Computed values

intermetallic Fe2Ir4Ni3 [#12]
functional: PET-OMat-S (machine-learned potential)
remark: not the ground state; without LO-TO splitting
highest-frequency Γ mode without LO–TO splitting: 243 cm^-1

YRhC (yttrium rhodium carbide) [#131], on the lattice of YCoC
functional: r2SCAN meta-GGA
mean distance to the closest neighbouring atom: 2.047 Å
mean distance between the rhodium site and the 2 closest atoms: 1.817 Å

Nb2GaAl3 [R-3m]
functional: GGA-PBEsol
C44: 92.09 GPa
Hill-averaged Poisson ratio: 0.246
polycrystalline longitudinal sound velocity: 6.691 km s⁻¹
transverse wave speed c_T in a polycrystalline solid: 3.885 km s⁻¹
θ_D from the mean sound velocity: 515.6 K

Y2MnNi4P3 (yttrium manganese nickel phosphide) [#115]
functional: DFT-LDA
average DOS within approximately ±0.2 eV of the Fermi level: 0.617 states/eV per atom
spin polarization near the Fermi level: 4.48 %
maximum local spin moment: 2.708 μ_B

intermetallic YHf2Al4 [#139], +0.8% biaxial strain in the (001) plane
functional: r2SCAN meta-GGA
volume: 20 Å^3/atom

HfZr2O6 (hafnium zirconium oxide) [#164]
functional: GGA-PBEsol
direction-averaged hole mass m_h (harmonic mean): 0.700 m₀

intermetallic RhCo4Ga5 [#123], +0.5% uniaxial strain along [001]
functional: r2SCAN meta-GGA
net magnetic moment μ: 0.2 μB per atom

TaCo3Si5 (tantalum cobalt silicide) [#119]
functional: r2SCAN meta-GGA
volume: 13 Å^3/atom

intermetallic ZrRuCoGa [#216]
functional: HSE06 hybrid DFT
wavenumber of the lowest-lying optical phonon at the Brillouin zone centre (negative if imaginary): 195.1 cm^-1

aluminium monoxide [#44], -2% biaxial strain in the (010) plane
functional: HSE06 hybrid DFT
calculated min. direct gap: 3.161 eV
direction-averaged hole mass m_h (harmonic mean): 1.207 m₀
elastic strain energy: 10.14 meV atom⁻¹
average in-plane normal stress (+ tensile, − compressive): -5.496 GPa

carbon diselenide [#60]
functional: r²SCAN+D3(BJ)
calculated electronic band gap: 2.3 eV

intermetallic TaRh2Al [#123], -1% uniaxial strain along [110]
functional: r2SCAN meta-GGA
calculated electronic band gap: 0.0 eV

carbon disulphide [#60], at 2 GPa
functional: PET-OMat-S+D3(BJ) (machine-learned potential)
ΔH relative to P42/mnm: -10.66 meV atom⁻¹

intermetallic TiPd2 [#139], -3% uniaxial strain along [100]
functional: GGA-PBEsol
volume: 15 Å^3/atom

LaPtSbO6 [#162]
functional: HSE06 hybrid DFT
density: 7.240 g/cm³
mean distance to the closest neighbouring atom: 2.032 Å
lattice parameter a: 5.280 Å
lattice constant c: 10.48 Å

Sb4SeS [P-3m1]
functional: HSE06 hybrid DFT
calculated electronic band gap: 0.0 eV

MgSn2I6 (magnesium tin iodide) [#12]
functional: r²SCAN+rVV10
conduction-band effective mass: 0.44 m₀

Mn2NiMoO6 (manganese nickel molybdenum oxide) [#146], at 8 GPa
functional: GGA-PBEsol
remark: doubtful: it relaxed to a cell whose proportions differ from the given one's by over 8%
net magnetic moment μ: 0.4 μB per atom

MoZrSeTe3 [P3m1], +1.5% shear strain between [11-20] and [0001]
functional: HSE06 hybrid DFT
average DOS within approximately ±0.4 eV of the Fermi level: 0.175 states/eV per atom

orthorhombic perovskite lanthanum indate
functional: HSE06@PBE
calculated min. direct gap: 4.254 eV

ordered YTe0.5S0.5 [#166]
functional: PET-MAD-S 1.6 (machine-learned potential)
remark: without LO-TO splitting
highest-frequency Γ mode without LO–TO splitting: 297 cm^-1

Ta2Au2C (tantalum gold carbide) [#166]
functional: r²SCAN+SOC
formation enthalpy: -0.4 eV/atom

LaSnO2Br [#107]
functional: GGA-PBEsol
remark: without LO-TO splitting
highest-frequency Γ mode without LO–TO splitting: 417 cm^-1

La3TiAl2O9 (lanthanum titanium aluminum oxide) [#164], at 3 GPa
functional: r2SCAN meta-GGA
lattice parameter a: 5.390 Å
lattice constant c: 6.655 Å
density: 6.571 g/cm³
mean distance to the closest neighbouring atom: 2.045 Å
shortest O–neighbor distance in the first coordination shell: 1.869 Å
d_max from O to its first coordination shell: 1.977 Å